DFT results

Crystal & Symmetry & Case & Theory & Remark & Result \\
\hline
β-silicon nitride & - & P-H pair (P$_{Si}$–H$_{i}$), most stable geometry for each charge state & HSE06 hybrid DFT & not checked against measurements & formation enthalpy change ΔH$_f$ of the defect (q = -2, E$_F$ = E$_{VBM}$) at -1.5% hydrostatic volumetric strain 151 meV; formation enthalpy change ΔH$_f$ of the defect (q = -2, E$_F$ = E$_{VBM}$) at +1.5% hydrostatic volumetric strain -169 meV; E$_{form}$(ε$_{biax}$ = -2%) − E$_{form}$(ε$_{biax}$ = 0), (001) plane, q = -2, E$_F$ = E$_V$ 185 meV; E$_{form}$(ε$_{biax}$ = +2%) − E$_{form}$(ε$_{biax}$ = 0), (001) plane, q = -2, E$_F$ = E$_V$ -318 meV; formation enthalpy change of the defect in charge state -2 with uniaxial loading along [100] to -1% strain, preferred orientation, Fermi energy at the valence-band edge -32 meV; formation enthalpy change of the defect in charge state -2 with uniaxial loading along [100] to +1% strain, preferred orientation, Fermi energy at the valence-band edge -71 meV \\
Y$_2$Rh$_3$Ge & R$\bar{3}$m, No. 166 & (0001) single crystal, in-plane transport perpendicular to [11$\bar{2}$0], fully diffuse surface scattering (p = 0) & r2SCAN + a Boltzmann size-effect model & not checked against measurements; its bulk resistivity comes from a calculation that missed its lab check & thin-film resistivity at 295 K and 5 nm thickness 64.2 micro-ohm cm; thin-film resistivity at 295 K and 10 nm thickness 51.7 micro-ohm cm; thin-film resistivity at 295 K and 20 nm thickness 45.3 micro-ohm cm \\
F/Si(110) at a coverage of one F on every top-layer Si atom & - & etch step (*Si)SiF3 + *Si-F → *Si-*Si + SiF4(g) (SiF4 leaving, with a neighbour's F; once the site has reacted with 2 F2), 1.25 nm² supercell & r2SCAN+rVV10 & its k-points omit Γ, so the gap may be too wide; may include the relief of strain in an etched pit & highest occupied energy level of the slab relative to vacuum after the reaction step and removal of any gaseous product -6.98 eV; E$_{LUMO}$ − E$_{vac}$ of the slab (after the step, any gaseous product desorbed) -5.09 eV \\
zinc-blende gallium arsenide & F$\bar{4}$3m, No. 216 & Si-Si pair (Si$_{As}$–Si$_{Ga}$), charge 0, C3v symmetry, local vibrational mode: the highest of 4, shared by the defect's Si and Si & r2SCAN meta-GGA & - & fraction of the mode's kinetic energy on the other of the two defect Si atoms 0.52; fraction of the mode's kinetic energy on one of the two Si atoms of the defect 0.46; vibration angle from a ⟨111⟩ direction for the other defect Si atom 0 ° \\
clean Si0.75Ge0.25(001)-2×1 & - & band of the wag of SiH2 bonded to two Si (mixed with the twist of SiH2 bonded to two Si; one mode per cell) at the reacting site after the step Si2H6(g) → Si2H5* + H* (at the two atoms of one dimer (bare Si and bare Si)), 2.4 nm² supercell & r2SCAN+rVV10 & the product may have lower forms & vibrational frequency in the harmonic approximation 646 1/cm \\
reaction TiCpCl3(g) + Si2Cl6(g) + 7 H2(g) → TiSi2(s) + 5/2 C2H4(g) + 9 HCl(g) & - & - & CCSD(T) with measured sublimation enthalpies and rev-vdW-DF2's formation energy of the solid & - & reaction enthalpy at 298 K 6.86 eV \\
Ti(CH$_3$CH(CH$_3$)O)(NH)* → Ti(NH)* + CH$_3$CH(CH$_3$)O* on the N/Ti-terminated TiN(100) surface & - & - & rev-vdW-DF2 & this method missed its lab check & intrinsic activation energy of the surface step, from the adsorbed reactant 2.17 eV \\
ruthenium (Ru) & P6$_3$/mmc, No. 194 & 1/3[$\bar{1}$2$\bar{1}$0](10$\bar{1}$0) slip, ε$_{xx}$ = ε$_{yy}$ = +2%, with x and y in the plane & LDA on r2SCAN geometries & not checked against measurements & unstable SFE with out-of-plane relaxation only 1413 mJ/m² \\
amorphous phase of In-Ga-Zn-O with 1:3:2 cation stoichiometry & - & O atom (bonded to 1 In, 1 Ga and 1 Zn; 2.98 Å from the defect) at an O vacancy holding one H (charge -1; as H on metal; the missing O was bonded to 2 In and 1 Ga; nearest metals In at 1.4 Å, In at 1.8 Å, Ga at 2.3 Å, Zn at 3.4 Å and Zn at 3.4 Å) & r2SCAN meta-GGA & not checked against measurements; a learned potential made the glass; metals trap two of the electrons, and in HSE06 such forms are almost never as stable as charge +1; without the cell's charged background, about 0.2 eV higher per unit of positive charge; with the core hole its sign may differ & initial-state ΔBE(O 1s) vs. the O mean in the defect-free film -0.39 eV; change in the atom's initial-state O 1s binding energy on introducing the defect 0.07 eV \\
single Cu atom on a free-standing 1H-MoS$_2$ sheet one layer thick, with one S vacancy on its upper face, stretched 2% biaxially & - & landing site when arriving from above, periodic 80-atom sheet & HSE06+rVV10 on r2SCAN+rVV10 geometries & - & HOMO energy relative to the vacuum level on the atom's side -5.77 eV; lowest unoccupied molecular orbital (LUMO) energy with respect to the vacuum on the atom's side of the sheet -4.87 eV \\
diamond-cubic germanium & Fd$\bar{3}$m, No. 227 & monovacancy, at the measured lattice, charge -3, spin 1/2, about C1 symmetry, nucleus: Ge with 3 Ge at 2.49 to 2.54 Å, 3.19 Å from the atom with the most spin & r2SCAN on HSE06 geometries & probably depends on the cell's size; sensitive to the k-mesh & integrated spin magnetization in the atom's Voronoi volume 0.113 electrons \\
single O$_2$ molecule in an interstitial position in amorphous InGaZnO$_4$ cooled from the melt at 3 K/ps & - & site next to a void, relaxing at q = 0 to triplet O$_2$ with no O–metal bonds & r2SCAN meta-GGA & a learned potential made the glass; not checked against measurements, and a related check on crystals missed; one site in one model & correlation energy U including structural relaxation -0.25 eV \\
gas-phase dissociative electron attachment e⁻ + AlMe2(NMe2) → AlMe2⁻ + NMe2 & - & - & B2GP-PLYP-D3(BJ)//ωB97X-D3(BJ) & not checked against measurements & thermodynamic threshold (T = 0 K) 3.27 eV \\
pair of neutral Zn and Tc atoms in vacuum & - & lowest electronic state found, relative to the separated-atom limit & scalar-relativistic ωB97M-V & not checked against measurements & potential energy of interaction with the atoms 0.7 Å apart 584.6 eV; potential energy of interaction with the atoms 0.8 Å apart 342.8 eV; potential energy of interaction with the atoms 0.9 Å apart 211.1 eV; potential energy of interaction with the atoms 1 Å apart 133.5 eV; potential energy of interaction with the atoms 1.1 Å apart 85.55 eV; potential energy of interaction with the atoms 1.2 Å apart 55.42 eV \\
ScAl7N8 & Cm & Co on Al's site, an ordered alloy, on the 2a site with 4 N neighbours at a mean 1.91 Å & HSE06 hybrid DFT & this method missed its lab check on levels & no-phonon line energy for electron trapping by the defect in charge state 0 3.30 eV; d$_{FC}$ (electron capture, initial charge state 0) 0.67 eV; mean phonon energy of the q → q − 1 electron-capture transition with q = 0 85 meV; lower limit on the Huang–Rhys factor for electron capture by a center of charge 0 7.9; classical nonradiative multiphonon (NMP) barrier for electron capture in charge state 0 2.58 eV; peak emission energy E$_{em}$ for electron capture at charge 0 (if radiative) 2.63 eV \\
near-interfacial V_O in Si$_{0.75}$Ge$_{0.25}$(001)/SiO$_2$/HfO$_2$ (Si$_{0.75}$Ge$_{0.25}$ pseudomorphic to Si) & - & 0.1 Å from SiO$_2$/Si$_{0.75}$Ge$_{0.25}$ interface 1 on the upper (001) face of Si$_{0.75}$Ge$_{0.25}$, within the amorphous SiO$_2$ & HSE06 hybrid DFT & one site in one model; shallow levels aren't counted & charge state stable throughout the band gap of Si$_{0.75}$Ge$_{0.25}$ 0.00 e \\